Simulation summary

Calculations on a dilute Pd solute in monoclinic Nb6C5 (space group C2/m) with r2SCAN meta-GGA yield an enthalpy of solution of Pd substituting for C of 3.25 eV, an E_sol(Pd_C) at the solubility limit of 3.76 eV and a relaxation volume of Pd on the C site of 11.9 Å3.